Task: estimate the Stillinger-Weber (force field) result for triclinic Hg₂Zn₃CdS₂Se₄ (space group P1).
Answer: S-wave velocity of the polycrystalline material 2.127 km s⁻¹ and Debye temperature ΘD from the average sound velocity 244.7 K

Q: What does PBEsol give for tetragonal HfNi₈ (space group I4/mmm)?
A: The S-wave velocity of the polycrystalline material is 2.888 km s⁻¹ and the Debye temperature ΘD from the average sound velocity is 429.0 K.

Q: What does PET-OMat-S (machine-learned potential) give for tetragonal Ti₆MoW₃Rh₂ (space group I4mm)?
A: The S-wave velocity of the polycrystalline material is 2.213 km s⁻¹ and the Debye temperature ΘD from the average sound velocity is 297.3 K.

Task: estimate the PET-OMat-S+D3(BJ) (machine-learned potential) result for orthorhombic Ba₆Au₃As₂P (space group Immm).
Answer: S-wave velocity of the polycrystalline material 1.720 km s⁻¹ and Debye temperature ΘD from the average sound velocity 181.7 K

Task: estimate the PET-MAD-S 1.6 (machine-learned potential) result for Y6Au4AlGa (space group I4/mmm).
Answer: S-wave velocity of the polycrystalline material 1.895 km s⁻¹ and Debye temperature ΘD from the average sound velocity 221.7 K

Task: estimate the MACE-MPA-0 (machine-learned potential) result for monoclinic ZrU₃S₄Se₄ (space group Pm).
Answer: S-wave velocity of the polycrystalline material 2.243 km s⁻¹ and Debye temperature ΘD from the average sound velocity 271.9 K

Task: estimate the MACE-MPA-0 (machine-learned potential) result for tetragonal SrMg₆AlIn (space group P4mm).
Answer: S-wave velocity of the polycrystalline material 2.429 km s⁻¹ and Debye temperature ΘD from the average sound velocity 275.8 K

Q: What does PBEsol give for monoclinic TiGeN₂O (space group Cc)?
A: The S-wave velocity of the polycrystalline material is 3.276 km s⁻¹ and the Debye temperature ΘD from the average sound velocity is 437.7 K.

Q: What does r2SCAN give for V5MnFe4 (space group P4/mmm) (remark: doubtful)?
A: The S-wave velocity of the polycrystalline material is 3.806 km s⁻¹ and the Debye temperature ΘD from the average sound velocity is 531.2 K.

Q: What does PBEsol give for orthorhombic Ru₂Ni₃Al₃Si₂ (space group Amm2)?
A: The S-wave velocity of the polycrystalline material is 3.686 km s⁻¹ and the Debye temperature ΘD from the average sound velocity is 535.9 K.

Q: What does PBEsol give for tetragonal MnPd₄ (space group I4/m) (remark: not the ground state)?
A: The S-wave velocity of the polycrystalline material is 2.300 km s⁻¹ and the Debye temperature ΘD from the average sound velocity is 316.2 K.

Q: What does PET-OMAD-S (machine-learned potential) give for Zr8C5N (space group Immm)?
A: The S-wave velocity of the polycrystalline material is 4.082 km s⁻¹ and the Debye temperature ΘD from the average sound velocity is 553.9 K.

Q: What does PET-OMat-S (machine-learned potential) give for orthorhombic SrCuInSeS₂ (space group Cmc2₁)?
A: The S-wave velocity of the polycrystalline material is 1.805 km s⁻¹ and the Debye temperature ΘD from the average sound velocity is 214.6 K.

Q: What does PET-OMat-S (machine-learned potential) give for monoclinic Ta₂Ti₃NbW₈Cr₂ (space group Pm)?
A: The S-wave velocity of the polycrystalline material is 2.055 km s⁻¹ and the Debye temperature ΘD from the average sound velocity is 273.9 K.

Q: What does SevenNet-l3i5 (machine-learned potential) give for cubic Fe₉Se₇S (space group F4̄3m)?
A: The S-wave velocity of the polycrystalline material is 1.574 km s⁻¹ and the Debye temperature ΘD from the average sound velocity is 209.8 K.

Task: estimate the PBEsol result for PbCdHg2Se4 (space group I-42m).
Answer: S-wave velocity of the polycrystalline material 0.835 km s⁻¹ and Debye temperature ΘD from the average sound velocity 90.09 K